Calculated properties

Task: estimate the rVV10 result for TaSn3S2Se6 (P2/m).
Answer: V/N 25.8 Å³ per atom

Task: estimate the SevenNet-l3i5 (machine-learned potential) result for HoCd2 (P6/mmm, hexagonal).
Answer: V/N 24.5 Å³ per atom

Task: estimate the GGA-PBEsol result for LaYBC2 (I4mm, tetragonal).
Answer: V/N 15.4 Å³ per atom

Task: estimate the EAM (force field) result for Ti3Co2Al (P4/mmm, tetragonal).
Answer: V/N 15.2 Å³ per atom

Task: estimate the EAM (force field) result for AuAg4 (I4/m).
Answer: V/N 16.9 Å³ per atom

Q: What does HSE give for Cu2GeO3 (Cc)?
A: The V/N is 12.9 Å³ per atom.

Q: What does GGA-PBEsol give for MnFe2CoNi2 (P4/mmm, tetragonal)?
A: The V/N is 10.5 Å³ per atom.

Q: What does GGA-PBEsol give for ordered Cd0.25Hg0.75S0.5Se0.25Te0.25 (Amm2, orthorhombic)?
A: The V/N is 28.4 Å³ per atom.

Task: estimate the GGA-PBEsol result for platinum(II,IV) oxide (Pm-3n, cubic).
Answer: V/N 12.4 Å³ per atom

Task: estimate the r2SCAN+D3(BJ) result for Lu3Sb3TeO12 (P1, triclinic).
Answer: V/N 13.4 Å³ per atom

Task: estimate the MS-PBEl result for MgLaRhSi2 (F222, orthorhombic).
Answer: V/N 18.8 Å³ per atom

Q: What does MACE-MPA-0 (machine-learned potential) give for NiAgAl3 (R3m)?
A: The V/N is 15.4 Å³ per atom.

Q: What does GGA-PBEsol give for TaV4Mo5 (P4/mmm, tetragonal)?
A: The V/N is 14.5 Å³ per atom.

Task: estimate the r2SCAN+SOC result for Ba2Pt (R-3m).
Answer: V/N 45.9 Å³ per atom

Q: What does MACE-MPA-0 (machine-learned potential) give for Si3Ge2Sn (I-4m2, tetragonal)?
A: The V/N is 23.4 Å³ per atom.

Q: What does GGA-PBEsol give for Hf6CN (P312, trigonal)?
A: The V/N is 17.3 Å³ per atom.

Q: What does PET-OMAD-S (machine-learned potential) give for Sc5SiSe4 (I4/m, tetragonal)?
A: The V/N is 19.7 Å³ per atom.

Task: estimate the SevenNet-l3i5 (machine-learned potential) result for Au2Ag3Zn6 (C2/m, monoclinic).
Answer: V/N 17.3 Å³ per atom

Task: estimate the r2SCAN+D3(BJ)+SOC result for Mg5YAg6 (P2/m).
Answer: V/N 18.7 Å³ per atom

Task: estimate the MACE-MPA-0+D3(BJ) (machine-learned potential) result for K2LiAgTiS4 (P1, triclinic).
Answer: V/N 23.6 Å³ per atom

Q: What does r²SCAN give for CaTaIr (P4/nmm, tetragonal)?
A: The V/N is 23.5 Å³ per atom.

Q: What does r²SCAN give for Mg3YCu3 (P63/m, hexagonal)?
A: The V/N is 18.5 Å³ per atom.

Task: estimate the SevenNet-0 (machine-learned potential) result for Sr5Bi2O2 (P4/mmm, tetragonal).
Answer: V/N 29.7 Å³ per atom

Q: What does r²SCAN give for Ti4Ru5Sn (P4/mmm)?
A: The V/N is 14.8 Å³ per atom.